WC gives a (110)-oriented surface of ordered W₀.₅Mo₀.₅Si₂ (space group Cmme) (5.9 Å thick film) (remark: doubtful: it includes the strain energy of another functional's geometry) a surface energy of 2.8 J/m².
vdW-DF predicts that Mn₈Ru₄SiGe₃ (space group P4̄3m) (remark: doubtful: it includes the strain energy of another functional's geometry) has an energy of mixing from Mn2RuSi and Mn2RuGe in the F-43m structure of 1.588 meV/atom.
HSE06@PBE predicts that a (010)-oriented surface of α-PbF₂ (7.7 Å thick film) has an ionization energy of 7.6 eV.
HSE06@PBE predicts that GeSiO4 (space group P21) has a calculated band gap of 6.2 eV.